{"formula": "Ti5In4", "case": "(110) film, about 7 Å thick, with Pb for the outermost In", "xc": "r²SCAN", "work function [eV]": 4.2}
{"formula": "ScNiCu(110)", "sg": "I4mm", "case": "6.8 Å film", "xc": "r²SCAN", "work function [eV]": 3.6}
{"formula": "Pt₆Ga₈Si(0001)", "sg": "R3̄", "case": "10.5 Å film", "xc": "r²SCAN", "work function [eV]": 4.2}
{"formula": "Zr₈N₃O₂(110)", "sg": "C2/m", "case": "16.5 Å film", "xc": "HISS", "work function [eV]": 3.0}
{"formula": "V₂MoCr(110)", "sg": "Fm3̄m", "case": "12.6 Å film", "xc": "PBEsol", "work function [eV]": 4.8}
{"formula": "Nb3VN4", "sg": "P3m1", "case": "(11-20) surface, 7.8 Å film", "xc": "HSE12+SOC", "work function [eV]": 3.8}
{"formula": "HfAuCuIn", "case": "thin (110)-oriented layer, about 9 Å thick, with Ag for the outermost Cu", "xc": "r²SCAN", "work function [eV]": 4.7}
{"formula": "NiCu5Al4", "sg": "Cm", "case": "(010) surface, 6.1 Å film", "xc": "PBEsol", "work function [eV]": 4.7}